Relaxed structures from a DFT study of interstitial O near the interface of Al2O3 on As-terminated In0.5Ga0.5As(001)

They can include metastable forms and reference structures, such as a clean host or a free molecule. Learned potentials proposed many of the starting structures, and made any amorphous part.

A periodic cell (Al58As56Ga24H4In24O82, charge -2), relaxed in r2SCAN:
248
Lattice="11.849 0 0 0 11.7451 0 -0.5169 -0.4714 31.2563" pbc="T T T"
As 0.878 0.709 0.248
As 7.976 2.087 0.181
As 4.164 4.731 0.215
As 0.656 6.519 0.347
As 8.101 7.794 0.272
As 10.629 4.854 0.383
H 5.259 5.767 0.411
As 9.618 9.738 0.623
As 3.437 9.353 0.684
In 11.786 2.781 1.549
In 5.74 2.957 1.644
In 5.775 8.744 1.579
Ga 2.621 11.48 1.63
Ga 8.529 0.032 1.719
Ga 2.579 5.762 1.827
In 11.739 8.586 1.807
Ga 9.027 5.954 1.862
As 4.112 1.329 2.991
As 10.077 1.408 3.104
As 7.393 4.429 3.097
As 4.166 7.191 3.17
As 7.256 10.21 3.2
As 1.418 4.15 3.263
As 1.37 10.126 3.307
As 10.152 7.336 3.487
In 5.653 -0.052 4.631
Ga 2.851 2.757 4.643
Ga 8.691 2.853 4.57
In 5.713 5.728 4.671
In 11.718 5.672 4.748
Ga 2.808 8.65 4.667
In 11.579 11.637 4.657
Ga 8.658 8.78 4.751
As 1.429 1.317 6.097
As 7.324 1.385 6.072
As 4.175 4.215 6.148
As 10.031 4.253 6.143
As 7.29 7.246 6.135
As 4.13 10.169 6.129
As 1.458 7.196 6.157
As 10.039 10.201 6.197
Ga 8.674 -0.065 7.594
In 5.771 2.796 7.643
In 11.687 2.796 7.581
Ga 2.805 5.713 7.587
Ga 8.678 5.774 7.585
In 5.727 8.72 7.632
In 11.674 8.676 7.605
Ga 2.766 11.61 7.607
As 1.425 4.281 9.049
As 4.144 7.186 9.048
As 4.149 1.324 9.083
As 10.071 1.349 9.05
As 7.338 4.316 9.084
As 10.049 7.222 9.065
As 1.415 10.15 9.08
As 7.341 10.204 9.071
In 11.663 -0.114 10.546
Ga 2.79 2.822 10.528
Ga 8.734 2.838 10.507
In 11.641 5.722 10.522
Ga 2.776 8.63 10.517
Ga 8.704 8.731 10.545
In 5.77 -0.1 10.592
In 5.713 5.757 10.581
As 4.193 10.067 11.94
As 1.393 1.403 11.979
As 7.383 1.43 12.009
As 10.105 4.217 12.013
As 1.373 7.186 11.977
As 7.33 7.246 11.992
As 10.086 10.18 12.033
As 4.139 4.253 12.051
Ga 2.81 -0.154 13.27
Ga 8.703 5.721 13.377
Ga 8.78 0.007 13.487
Ga 2.674 5.685 13.476
In -0.173 8.668 13.504
In -0.154 2.816 13.612
In 5.814 2.859 13.575
In 5.773 8.689 13.563
As 4.146 1.239 14.754
As 1.435 10.281 14.784
As 9.994 7.145 14.862
As 4.008 7.191 14.861
As 7.429 10.294 14.882
As 7.374 4.45 15.018
As 1.419 4.252 15.134
As 10.149 1.354 15.153
Ga 8.799 8.791 16.309
Ga 2.861 8.911 16.256
In 5.63 -0.177 16.365
Ga 2.813 2.461 16.444
Ga 8.728 2.962 16.489
In 5.536 5.8 16.459
In 11.559 5.788 16.484
In -0.013 -0.194 16.64
As 0.781 7.995 17.469
As 6.61 7.984 17.518
As 4.641 3.632 17.557
H 8.405 0.352 17.714
As 7.305 1.401 17.763
As 4.674 9.628 17.85
As 2.134 0.573 17.89
As 10.664 9.483 17.889
As 10.062 4.516 18.271
H 1.115 7.724 18.921
Al 3.114 4.011 19.286
O 9.59 -0.272 19.683
O 1.476 4.669 19.708
O 0.006 1.976 19.813
O 6.941 5.871 19.832
Al -0.069 3.749 19.929
Al 6.944 7.798 19.931
Al 8.701 5.681 19.983
Al 7.47 1.734 20.215
O 2.977 2.492 20.167
O 6.943 9.573 20.208
Al 10.461 1.034 20.347
O 4.533 0.289 20.431
Al 1.556 1.117 20.363
O 3.898 5.221 20.402
O 8.783 7.465 20.447
O 9.144 2.305 20.475
Al 8.339 10.632 20.47
O 6.082 2.752 20.73
Al 5.649 10.777 20.69
Al 4.485 1.925 20.8
O 7.158 0.133 20.949
Al 5.516 5.708 20.851
O 0.794 11.328 20.922
Al 2.202 5.761 21.045
O 5.485 7.473 21.126
O 2.621 7.471 21.422
O 8.866 4.841 21.567
O 11.296 3.685 21.704
O 0.465 6.177 21.754
Al 9.743 8.228 21.789
O 11.477 8.68 21.843
O 9.143 9.924 21.895
Al 4.129 8.256 22.028
O 4.729 9.972 22.047
O 1.536 1.801 22.093
Al 9.424 3.166 22.061
O 10.524 0.909 22.166
Al 0.554 10.243 22.214
O 6.291 5.065 22.373
Al 1.046 7.717 22.427
O 4.347 2.601 22.524
Al 6.144 3.258 22.495
O 2.278 4.72 22.455
O 7.798 2.482 22.646
Al 2.569 3.059 22.883
Al 0.42 4.791 22.882
Al 7.984 5.694 22.85
Al 9.804 11.198 22.943
Al -0.067 2.045 23.036
O 9.034 7.137 23.044
O 1.868 9.359 22.991
Al 4.772 10.957 23.589
O 10.16 2.886 23.742
O 4.03 7.695 23.75
O 11.298 10.632 23.661
O 5.913 0.732 23.762
O 0.939 3.344 23.854
O 8.499 -0.085 24
Al 7.521 1.405 24.015
O 3.559 0.485 24.178
O 1.145 7.349 24.193
O 6.08 3.203 24.337
O 8.342 4.755 24.335
O 6.099 9.955 24.349
O 11.329 5.319 24.426
Al 4.643 1.926 24.46
O 0.431 1.165 24.56
O 6.939 6.714 24.553
Al 2.5 8.601 24.567
O 3.188 3.145 24.729
Al 8.666 7.465 24.79
O 8.919 9.145 24.821
Al 9.976 4.24 24.888
Al 5.223 7.115 24.887
O 3.73 9.94 24.867
Al 7.719 10.312 24.91
Al 6.624 4.798 25.048
Al -0.064 -0.343 25.168
O 4.907 5.426 25.315
Al 1.465 2.386 25.367
Al 0.61 6.229 25.472
Al 2.99 -0.32 25.701
O 7.931 1.663 25.778
Al 3.457 4.55 25.837
O 1.331 10.621 25.875
O 2.245 5.767 26.033
Al 5.297 9.839 25.982
O 9.565 6.784 26.089
O 4.967 1.909 26.285
O 2.2 8.34 26.344
O 10.521 0.211 26.36
O 2.432 1.218 26.419
O 5.253 8.092 26.37
O 0.807 3.424 26.542
O 9.825 3.49 26.481
Al 9.547 1.72 26.576
O 7.05 10.279 26.562
Al 6.576 2.404 26.667
O 6.802 4.176 26.697
O 4.374 11.04 26.926
O 0.204 6.705 27.221
O 11.116 9.288 27.253
Al 1.119 9.498 27.338
Al 10.268 7.713 27.394
O 3.52 3.794 27.477
Al 2.155 6.931 27.534
Al 3.541 1.983 27.568
Al 10.715 10.937 27.862
Al 5.177 7.62 28.092
Al 1.064 3.552 28.214
O 8.522 8.427 28.211
Al 7.751 10.008 28.151
O 6.944 2.037 28.338
Al 9.682 3.729 28.314
Al 6.744 4.869 28.306
O 3.838 6.488 28.259
O 9.425 1.927 28.37
O 0.538 11.109 28.37
O 6.588 6.616 28.46
O 9.098 11.134 28.542
O 1.8 8.443 28.693
Al 4.793 11.181 28.671
O 1.921 2.094 28.811
O 11.31 4.163 28.777
O 8.427 4.907 28.786
O 1.731 5.22 28.76
O 4.525 1.297 28.919
O 4.717 9.137 28.872
Al 3.62 4.838 28.975
Al -0.07 5.885 29.048
O 10.23 6.811 28.954
O 6.618 11.127 28.997
Al 8.033 0.804 29.118
Al 8.393 6.846 29.144
O 5.447 4.088 29.203
O 3.031 11.034 29.288
Al 1.592 0.411 29.41
Al 5.745 2.347 29.639
Al 3.063 9.275 29.638
H 9.472 9.5 30.437

A periodic cell (Al58As56Ga24H4In24O82), relaxed in r2SCAN:
248
Lattice="11.849 0 0 0 11.7451 0 -0.5169 -0.4714 31.2563" pbc="T T T"
As 0.942 0.754 0.242
As 7.937 2.077 0.225
As 4.15 4.72 0.214
As 8.128 7.746 0.262
As 10.677 4.873 0.402
H 5.256 5.752 0.376
As 0.699 6.535 0.475
As 9.614 9.713 0.632
As 3.493 9.387 0.656
In -0.021 2.79 1.559
In 5.821 8.74 1.554
Ga 2.676 11.505 1.611
Ga 8.539 0.027 1.735
In 5.744 2.974 1.683
Ga 2.643 5.748 1.898
Ga 9.031 5.969 1.867
In 11.721 8.642 1.871
As 4.135 1.34 3.021
As 10.102 1.418 3.1
As 7.415 4.444 3.117
As 4.209 7.22 3.183
As 7.276 10.202 3.211
As 1.441 4.149 3.298
As 1.418 10.165 3.307
As 10.169 7.323 3.514
In 5.687 -0.046 4.642
Ga 8.72 2.863 4.576
Ga 2.878 2.764 4.674
In 5.744 5.753 4.692
Ga 2.837 8.674 4.674
In 11.611 11.662 4.662
In 11.75 5.682 4.776
Ga 8.683 8.791 4.763
As 1.448 1.339 6.124
As 7.353 1.398 6.084
As 4.157 10.189 6.146
As 4.197 4.242 6.17
As 10.053 4.266 6.16
As 1.486 7.221 6.171
As 7.317 7.268 6.161
As 10.067 10.223 6.204
Ga 2.788 -0.114 7.613
Ga 8.701 -0.045 7.604
In 5.799 2.812 7.645
In 11.715 2.828 7.601
Ga 2.828 5.742 7.606
Ga 8.706 5.796 7.595
In 5.754 8.744 7.649
In 11.699 8.7 7.609
As 4.165 1.349 9.093
As 10.102 1.374 9.066
As 1.436 4.326 9.087
As 7.365 4.336 9.09
As 4.166 7.217 9.074
As 10.072 7.252 9.081
As 1.44 10.172 9.092
As 7.367 10.227 9.098
In -0.163 -0.097 10.546
Ga 2.813 2.853 10.526
Ga 8.768 2.872 10.501
Ga 2.798 8.669 10.527
In 5.766 -0.09 10.595
In 5.743 5.777 10.576
In 11.653 5.776 10.559
Ga 8.734 8.754 10.56
As 1.418 1.424 11.985
As 7.397 1.455 11.977
As 10.1 4.268 12.045
As 1.381 7.269 12.018
As 7.344 7.273 12.007
As 4.201 10.085 11.991
As 4.154 4.291 12.057
As 10.122 10.206 12.061
Ga 2.816 -0.115 13.289
Ga 8.766 0.029 13.442
Ga 2.697 5.753 13.448
Ga 8.695 5.774 13.417
In 5.871 2.91 13.524
In -0.132 2.845 13.578
In -0.14 8.744 13.588
In 5.784 8.68 13.591
As 4.276 1.218 14.72
As 4.035 7.169 14.929
As 10.034 7.164 14.91
As 7.47 10.288 14.875
As 1.499 10.37 14.922
As 10.071 1.443 15.077
As 1.436 4.324 15.077
As 7.333 4.493 15.055
Ga 3.051 2.712 16.156
Ga 8.83 8.813 16.326
Ga 2.882 8.864 16.311
In 5.732 -0.188 16.379
In -0.251 -0.145 16.542
Ga 8.703 3.03 16.499
In 5.522 5.764 16.594
In 11.553 5.761 16.552
As 0.785 7.995 17.512
As 6.621 8.002 17.535
H 8.473 0.399 17.733
As 1.682 1.327 17.741
As 7.344 1.415 17.761
As 4.578 3.591 17.799
As 10.691 9.519 17.949
As 4.73 9.624 17.883
As 9.99 4.453 18.257
O 1.273 3.038 18.4
H 1.118 7.765 18.969
Al 2.71 3.916 19.271
Al -0.007 3.56 19.705
O 6.851 5.882 19.822
O 9.502 11.396 19.763
O 1.327 4.862 19.862
Al 6.879 7.808 19.95
Al 8.614 5.687 19.96
O -0.04 1.739 20.093
Al 1.596 0.984 20.228
Al 7.416 1.717 20.206
O 6.851 9.571 20.24
O 4.406 0.38 20.279
O 8.757 7.461 20.397
Al 10.324 0.926 20.53
O 9.103 2.243 20.503
O 3.784 5.095 20.557
Al 8.228 10.614 20.588
Al 5.509 10.812 20.581
Al 4.441 2.012 20.723
O 2.662 2.483 20.694
O 6.061 2.794 20.678
O 7.018 0.141 20.929
Al 5.421 5.694 20.861
Al 2.147 5.832 21.1
O 5.406 7.469 21.097
O 1.262 -0.26 21.346
O 11.157 3.771 21.493
O 2.593 7.513 21.462
O 8.74 4.922 21.578
O 0.305 6.402 21.686
Al 9.831 8.199 21.679
Al 9.354 3.285 21.947
O -0.343 8.883 21.902
O 9.069 9.809 21.919
Al 4.113 8.286 22.038
O 4.661 10.023 22.002
O 10.494 0.61 22.297
Al 6.161 3.301 22.446
O 6.233 5.098 22.39
Al 0.64 10.346 22.448
O 4.396 2.634 22.484
O 1.946 4.743 22.543
Al 1.031 7.806 22.478
O 7.775 2.509 22.6
Al 0.131 4.923 22.566
Al 2.683 3.173 22.689
Al 7.912 5.847 22.907
O 9.25 7.121 22.994
O 1.894 9.338 23.123
Al 11.403 1.781 23.306
O 1.237 2.351 23.279
Al 9.724 10.774 23.256
O 10.085 2.935 23.614
Al 4.764 10.942 23.578
O 5.87 0.709 23.742
O 4.093 7.684 23.742
O 11.395 10.678 23.884
O 8.445 -0.026 24.003
Al 7.458 1.444 23.987
O 3.514 0.479 24.116
O 1.222 7.23 24.166
O 6.109 3.116 24.298
O 11.419 5.092 24.285
O 7.074 6.991 24.253
Al 4.613 1.912 24.413
O 8.308 4.796 24.359
O 6.105 9.959 24.36
O 3.205 3.265 24.599
Al 8.785 7.665 24.636
Al 2.565 8.502 24.61
O 9.028 9.391 24.554
Al 5.381 7.142 24.801
Al 9.946 4.219 24.853
O 3.746 9.932 24.867
O -0.054 1.386 25.012
Al 7.681 10.408 24.956
Al 6.675 4.598 25.089
Al 1.517 2.376 25.176
O 5.107 5.434 25.268
Al 0.823 5.931 25.337
Al -0.133 -0.299 25.431
Al 3.001 -0.325 25.675
O 7.886 1.628 25.787
Al 3.6 4.569 25.799
O 2.503 5.874 25.961
O 9.55 6.923 25.973
Al 5.289 9.816 25.99
O 1.346 10.722 25.982
O 4.92 1.947 26.247
O 0.983 3.713 26.193
O 2.433 1.288 26.266
O 5.317 8.056 26.328
O 9.858 3.404 26.416
O 2.237 8.414 26.37
O 10.305 -0.001 26.494
Al 9.509 1.621 26.589
O 7.075 10.238 26.595
Al 6.542 2.296 26.736
O 6.821 4.058 26.738
O 0.301 6.622 26.917
O 4.398 11.093 26.881
Al 10.607 7.489 27.223
O 11.139 9.195 27.272
O 3.492 3.816 27.45
Al 1.129 9.522 27.375
Al 3.485 1.999 27.522
Al 2.144 6.942 27.484
Al 1.101 3.636 27.95
Al 10.595 10.765 27.993
Al 5.202 7.587 28.061
Al 9.684 3.679 28.262
Al 6.752 4.806 28.336
O 3.831 6.497 28.272
Al 7.651 9.998 28.261
O 9.358 1.907 28.358
O 6.875 1.981 28.403
O 6.583 6.54 28.431
O 8.354 8.447 28.392
O 0.425 11.084 28.408
O 1.818 2.098 28.592
O 11.342 4.08 28.649
Al 4.726 11.188 28.645
O 1.684 5.246 28.708
O 1.748 8.396 28.697
O 9.02 11.087 28.716
O 8.46 4.874 28.75
O 10.325 6.734 28.827
O 4.687 9.128 28.788
O 4.424 1.308 28.901
Al 3.611 4.854 28.973
O 6.517 11.151 29.024
Al 8.429 6.833 29.082
Al 7.985 0.785 29.194
O 5.414 4.059 29.203
O 2.942 11.002 29.167
Al 1.525 0.433 29.341
Al -0.095 5.706 29.325
Al 3.043 9.242 29.591
Al 5.656 2.318 29.681
H 9.514 9.435 30.456

A periodic cell (Al58As56Ga24H4In24O82), relaxed in r2SCAN:
248
Lattice="11.849 0 0 0 11.7451 0 -0.5169 -0.4714 31.2563" pbc="T T T"
As 0.941 0.756 0.242
As 7.937 2.076 0.225
As 4.151 4.722 0.214
As 8.129 7.747 0.263
As 10.678 4.875 0.403
H 5.257 5.754 0.377
As 0.7 6.537 0.476
As 9.613 9.714 0.633
As 3.493 9.389 0.657
In -0.021 2.792 1.56
In 5.821 8.742 1.554
Ga 2.676 11.508 1.612
Ga 8.539 0.028 1.736
In 5.745 2.976 1.683
Ga 2.643 5.749 1.899
Ga 9.032 5.97 1.868
In 11.722 8.645 1.871
As 4.135 1.342 3.022
As 10.102 1.419 3.101
As 7.415 4.446 3.117
As 4.209 7.222 3.184
As 7.276 10.203 3.211
As 1.441 4.151 3.3
As 1.418 10.167 3.308
As 10.17 7.325 3.514
In 5.687 -0.044 4.642
Ga 8.72 2.864 4.576
Ga 2.878 2.766 4.675
In 5.744 5.755 4.693
Ga 2.837 8.676 4.675
In 11.611 11.664 4.663
In 11.75 5.684 4.777
Ga 8.684 8.793 4.764
As 1.447 1.341 6.125
As 7.353 1.4 6.084
As 4.157 10.19 6.147
As 4.197 4.244 6.17
As 10.053 4.268 6.161
As 1.486 7.223 6.172
As 7.317 7.27 6.161
As 10.066 10.225 6.204
Ga 2.787 -0.112 7.613
Ga 8.701 -0.043 7.605
In 5.798 2.814 7.646
In 11.714 2.83 7.602
Ga 2.827 5.744 7.607
Ga 8.706 5.798 7.595
In 5.754 8.746 7.649
In 11.698 8.703 7.609
As 4.165 1.351 9.093
As 10.102 1.376 9.066
As 1.435 4.328 9.087
As 7.364 4.338 9.091
As 4.165 7.219 9.074
As 10.072 7.254 9.081
As 1.439 10.174 9.092
As 7.367 10.229 9.098
In -0.163 -0.094 10.546
Ga 2.812 2.855 10.527
Ga 8.768 2.874 10.502
Ga 2.798 8.671 10.528
In 5.766 -0.087 10.595
In 5.743 5.78 10.576
In 11.653 5.779 10.56
Ga 8.733 8.756 10.561
As 1.418 1.426 11.986
As 7.397 1.458 11.977
As 10.1 4.27 12.046
As 1.381 7.271 12.019
As 7.343 7.276 12.008
As 4.201 10.087 11.992
As 4.154 4.294 12.057
As 10.122 10.208 12.061
Ga 2.817 -0.113 13.29
Ga 8.766 0.031 13.442
Ga 2.697 5.755 13.448
Ga 8.696 5.777 13.418
In 5.871 2.913 13.524
In -0.132 2.848 13.578
In -0.14 8.746 13.588
In 5.784 8.683 13.592
As 4.277 1.22 14.721
As 4.035 7.172 14.93
As 10.034 7.166 14.911
As 7.471 10.29 14.876
As 1.498 10.373 14.922
As 10.071 1.446 15.077
As 1.437 4.327 15.078
As 7.333 4.496 15.056
Ga 3.051 2.713 16.157
Ga 8.831 8.815 16.327
Ga 2.883 8.867 16.312
In 5.734 -0.185 16.38
In -0.251 -0.142 16.541
Ga 8.703 3.033 16.499
In 5.522 5.767 16.595
In 11.555 5.764 16.553
As 0.786 7.998 17.512
As 6.622 8.004 17.536
H 8.474 0.401 17.735
As 1.682 1.328 17.741
As 7.345 1.417 17.762
As 4.578 3.593 17.8
As 10.692 9.522 17.95
As 4.731 9.627 17.883
As 9.991 4.454 18.257
O 1.273 3.039 18.4
H 1.12 7.769 18.97
Al 2.71 3.916 19.272
Al -0.007 3.56 19.705
O 6.852 5.882 19.823
O 9.501 11.396 19.764
O 1.327 4.862 19.863
Al 8.614 5.686 19.961
Al 6.879 7.808 19.951
O -0.04 1.739 20.093
Al 1.597 0.984 20.229
Al 7.416 1.717 20.207
O 6.851 9.571 20.242
O 4.407 0.381 20.28
O 8.757 7.461 20.398
Al 10.324 0.925 20.53
O 9.103 2.242 20.504
O 3.784 5.096 20.558
Al 8.228 10.613 20.589
Al 5.508 10.812 20.581
Al 4.441 2.013 20.723
O 2.663 2.483 20.693
O 6.061 2.795 20.678
O 7.017 0.141 20.93
Al 5.421 5.693 20.862
Al 2.147 5.832 21.101
O 5.407 7.469 21.098
O 1.262 -0.26 21.346
O 11.157 3.771 21.493
O 2.594 7.513 21.463
O 8.74 4.921 21.578
O 0.305 6.402 21.687
Al 9.831 8.199 21.679
Al 9.354 3.285 21.947
O -0.343 8.884 21.902
O 9.069 9.809 21.92
Al 4.113 8.286 22.038
O 4.661 10.024 22.002
O 10.495 0.609 22.297
Al 6.161 3.3 22.447
O 6.234 5.097 22.391
Al 0.64 10.347 22.448
O 4.396 2.634 22.484
O 1.946 4.743 22.544
Al 1.031 7.806 22.478
O 7.775 2.508 22.6
Al 0.131 4.923 22.567
Al 2.683 3.174 22.691
Al 7.913 5.846 22.907
O 9.249 7.12 22.995
O 1.894 9.338 23.123
Al 11.403 1.78 23.306
O 1.237 2.35 23.28
Al 9.725 10.773 23.257
O 10.085 2.934 23.615
Al 4.764 10.942 23.578
O 5.87 0.708 23.742
O 4.093 7.683 23.742
O 11.395 10.677 23.885
O 8.445 -0.027 24.003
Al 7.459 1.443 23.987
O 3.514 0.478 24.116
O 1.222 7.23 24.166
O 6.109 3.116 24.298
O 11.419 5.091 24.286
O 7.074 6.989 24.255
Al 4.614 1.912 24.414
O 8.309 4.794 24.359
O 6.105 9.958 24.359
O 3.205 3.265 24.6
Al 8.785 7.664 24.636
Al 2.565 8.502 24.61
O 9.028 9.389 24.554
Al 5.381 7.141 24.802
Al 9.947 4.218 24.853
O 3.746 9.932 24.867
O -0.054 1.386 25.013
Al 7.681 10.408 24.956
Al 6.675 4.599 25.089
Al 1.517 2.375 25.177
O 5.107 5.433 25.268
Al 0.823 5.931 25.338
Al -0.132 -0.299 25.432
Al 3.002 -0.325 25.675
O 7.887 1.628 25.787
Al 3.6 4.569 25.8
O 2.503 5.873 25.962
O 9.55 6.922 25.973
Al 5.289 9.815 25.99
O 1.346 10.721 25.982
O 4.92 1.947 26.247
O 0.983 3.713 26.194
O 2.433 1.288 26.266
O 5.318 8.056 26.328
O 9.858 3.403 26.416
O 2.237 8.414 26.37
O 10.305 -0.002 26.494
Al 9.51 1.621 26.589
O 7.074 10.237 26.595
Al 6.542 2.296 26.736
O 6.822 4.058 26.738
O 0.301 6.622 26.917
O 4.399 11.092 26.88
Al 10.607 7.489 27.223
O 11.139 9.195 27.272
Al 1.129 9.522 27.375
Al 3.485 1.998 27.522
O 3.491 3.815 27.45
Al 2.144 6.942 27.484
Al 1.1 3.636 27.951
Al 10.595 10.764 27.994
Al 5.202 7.586 28.061
Al 9.683 3.679 28.262
Al 6.751 4.806 28.336
O 3.831 6.496 28.272
Al 7.651 9.997 28.261
O 9.358 1.906 28.358
O 6.875 1.98 28.403
O 6.582 6.54 28.432
O 8.354 8.446 28.392
O 0.425 11.082 28.408
O 1.818 2.097 28.592
O 11.342 4.079 28.649
Al 4.726 11.187 28.645
O 1.684 5.245 28.709
O 1.748 8.395 28.697
O 9.02 11.086 28.715
O 8.46 4.874 28.75
O 10.326 6.733 28.828
O 4.686 9.128 28.788
O 4.424 1.307 28.901
Al 3.61 4.854 28.973
O 6.517 11.15 29.024
Al 8.429 6.832 29.082
Al 7.985 0.785 29.194
O 5.414 4.058 29.203
O 2.942 11.001 29.166
Al 1.525 0.432 29.341
Al -0.095 5.705 29.326
Al 3.042 9.242 29.591
Al 5.656 2.317 29.681
H 9.51 9.437 30.457

A periodic cell (Al58As56Ga24H4In24O82), relaxed in r2SCAN:
248
Lattice="11.849 0 0 0 11.7451 0 -0.5169 -0.4714 31.2563" pbc="T T T"
As 0.929 0.739 0.232
As 7.941 2.073 0.247
As 4.135 4.707 0.209
As 8.117 7.738 0.266
As 10.65 4.838 0.403
H 5.24 5.734 0.4
As 0.673 6.503 0.487
As 3.475 9.362 0.649
As 9.602 9.7 0.642
In 11.805 2.761 1.562
In 5.8 8.72 1.555
Ga 2.654 11.477 1.607
Ga 8.523 0.008 1.742
In 5.723 2.948 1.681
Ga 2.623 5.717 1.9
Ga 9.01 5.941 1.863
In 11.701 8.612 1.876
As 4.113 1.311 3.013
As 10.086 1.39 3.106
As 7.392 4.42 3.112
As 4.189 7.192 3.179
As 7.258 10.177 3.21
As 1.42 4.118 3.297
As 1.399 10.136 3.302
As 10.145 7.291 3.512
Ga 8.695 2.835 4.57
In 5.663 11.67 4.636
Ga 2.854 2.728 4.668
In 5.723 5.725 4.686
Ga 2.816 8.643 4.668
In 11.593 11.626 4.66
In 11.727 5.649 4.772
Ga 8.66 8.758 4.76
As 1.43 1.298 6.121
As 7.331 1.367 6.075
As 4.135 10.156 6.137
As 4.177 4.207 6.154
As 10.029 4.234 6.153
As 1.465 7.188 6.161
As 7.295 7.235 6.156
As 10.047 10.187 6.196
Ga 8.679 -0.081 7.59
In 5.771 2.778 7.633
In 11.684 2.782 7.587
Ga 2.808 5.703 7.587
Ga 8.683 5.76 7.589
In 5.728 8.71 7.637
In 11.676 8.663 7.6
Ga 2.769 11.589 7.612
As 4.153 1.305 9.086
As 10.069 1.336 9.057
As 1.424 4.27 9.053
As 7.332 4.302 9.079
As 4.141 7.179 9.056
As 10.054 7.211 9.072
As 1.416 10.131 9.086
As 7.347 10.19 9.077
In 11.659 -0.133 10.533
Ga 2.785 2.8 10.51
Ga 8.722 2.829 10.489
In 11.647 5.715 10.519
Ga 2.777 8.622 10.517
Ga 8.708 8.718 10.541
In 5.771 -0.12 10.587
In 5.717 5.749 10.564
As 1.391 1.381 11.974
As 7.383 1.419 12.005
As 4.132 4.243 12.029
As 10.084 4.218 12.002
As 1.371 7.188 11.988
As 7.323 7.238 11.994
As 4.19 10.055 11.956
As 10.085 10.173 12.037
Ga 2.796 -0.172 13.27
Ga 2.68 5.674 13.436
Ga 8.704 5.733 13.368
Ga 8.773 -0.004 13.474
In 5.795 2.85 13.527
In -0.179 8.668 13.505
In -0.202 2.776 13.553
In 5.775 8.679 13.564
As 4.157 1.227 14.745
As 1.451 10.251 14.808
As 4.034 7.116 14.879
As 9.981 7.155 14.872
As 7.423 10.305 14.888
As 7.414 4.369 14.994
As 1.341 4.269 15.059
As 10.145 1.334 15.157
Ga 2.883 8.845 16.241
Ga 2.675 2.456 16.252
Ga 8.828 8.831 16.303
In 5.622 -0.184 16.38
In 5.782 5.869 16.4
Ga 8.748 2.925 16.512
In 11.521 5.785 16.495
In -0.036 -0.222 16.627
As 3.995 4.128 17.414
As 0.79 7.966 17.482
As 6.648 8.055 17.533
H 8.34 0.354 17.748
As 2.142 0.642 17.82
As 7.274 1.425 17.797
As 4.661 9.608 17.843
As 10.687 9.471 17.926
As 9.973 4.52 18.259
H 1.125 7.686 18.933
O 4.331 2.985 18.982
Al 2.933 3.929 19.532
O 9.59 -0.254 19.745
O 1.344 4.662 19.817
O 6.83 5.913 19.828
Al -0.206 3.734 19.902
Al 6.882 7.857 19.946
O -0.034 1.949 19.972
Al 8.585 5.71 19.991
Al 1.556 1.084 20.151
Al 7.495 1.749 20.246
O 6.903 9.637 20.211
O 4.553 0.411 20.342
O 8.739 7.487 20.422
Al 10.4 1.023 20.529
Al 4.538 2.093 20.549
O 9.158 2.329 20.549
Al 8.323 10.66 20.539
O 3.781 5.175 20.588
O 6.202 2.837 20.736
Al 5.631 10.884 20.699
O 2.619 2.488 20.799
Al 5.439 5.747 20.91
O 7.156 0.175 21.004
Al 2.103 5.846 21.086
O 5.422 7.524 21.106
O 1.093 -0.149 21.276
O 2.605 7.529 21.439
O 11.118 3.865 21.62
O 8.718 4.956 21.61
O 0.361 6.39 21.646
Al 9.831 8.233 21.685
O -0.326 8.887 21.876
O 9.118 9.861 21.899
Al 9.327 3.325 22.046
Al 4.115 8.333 22.034
O 4.711 10.052 22.036
O 10.486 0.723 22.309
O 4.43 2.699 22.446
O 6.231 5.143 22.43
Al 1.057 7.848 22.434
Al 0.631 10.395 22.397
Al 6.174 3.325 22.469
O 1.97 4.746 22.531
Al 2.689 3.137 22.65
O 7.806 2.552 22.688
Al 0.178 4.973 22.66
Al 7.908 5.897 22.937
O 9.275 7.153 23.007
O 1.914 9.397 23.065
Al 9.723 10.839 23.247
O 1.217 2.407 23.325
Al 11.393 1.832 23.375
Al 4.776 10.989 23.599
O 10.095 2.997 23.705
O 4.09 7.723 23.736
O 5.878 0.744 23.763
O 11.4 10.727 23.851
O 8.457 0.012 24.033
Al 7.461 1.473 24.035
O 3.515 0.52 24.121
O 1.224 7.29 24.131
O 7.082 7.066 24.245
O 6.108 3.146 24.327
O 11.429 5.168 24.341
Al 4.618 1.955 24.416
O 8.305 4.857 24.399
O 6.119 10.005 24.382
O 9.046 9.429 24.547
O 3.216 3.279 24.611
Al 8.8 7.707 24.643
Al 2.571 8.564 24.589
Al 5.384 7.181 24.796
Al 9.946 4.295 24.921
O 3.753 9.972 24.866
Al 7.7 10.437 24.976
O -0.049 1.405 25.058
Al 6.668 4.621 25.114
Al 1.532 2.4 25.202
O 5.11 5.475 25.273
Al 0.825 6.04 25.35
Al -0.137 -0.288 25.428
Al 3.009 -0.291 25.681
O 7.895 1.656 25.826
Al 3.597 4.598 25.795
O 2.494 5.903 25.957
O 9.567 6.954 25.977
Al 5.304 9.845 26.002
O 1.35 10.735 25.958
O 0.989 3.712 26.23
O 2.441 1.303 26.293
O 4.931 1.962 26.262
O 5.318 8.086 26.328
O 2.239 8.436 26.349
O 10.302 0.018 26.501
O 9.854 3.451 26.467
Al 9.527 1.657 26.611
O 7.095 10.248 26.613
Al 6.545 2.321 26.766
O 6.814 4.085 26.762
O 0.305 6.682 26.935
O 4.405 11.112 26.891
Al 10.596 7.532 27.25
O 11.146 9.231 27.281
Al 1.138 9.548 27.364
Al 3.502 2.029 27.533
O 3.511 3.848 27.451
Al 2.158 6.976 27.49
Al 1.107 3.653 27.974
Al 10.614 10.803 28.007
Al 5.211 7.613 28.06
Al 9.692 3.698 28.315
O 3.84 6.523 28.272
Al 7.677 10.013 28.276
O 9.379 1.921 28.386
O 6.893 2.016 28.434
Al 6.756 4.835 28.355
O 6.592 6.571 28.433
O 8.39 8.46 28.392
O 0.454 11.117 28.393
O 1.844 2.127 28.621
O 11.356 4.1 28.681
O 1.694 5.278 28.71
O 1.769 8.432 28.685
O 9.04 11.104 28.74
Al 4.744 11.215 28.654
O 8.463 4.901 28.774
O 10.337 6.751 28.844
O 4.704 9.153 28.794
O 4.444 1.333 28.909
Al 3.619 4.88 28.975
O 6.537 11.172 29.029
Al 8.437 6.85 29.099
Al 7.997 0.802 29.212
O 5.421 4.09 29.224
O 2.967 11.03 29.191
Al -0.077 5.732 29.331
Al 1.546 0.456 29.35
Al 3.06 9.268 29.595
Al 5.664 2.347 29.704
H 9.507 9.424 30.468
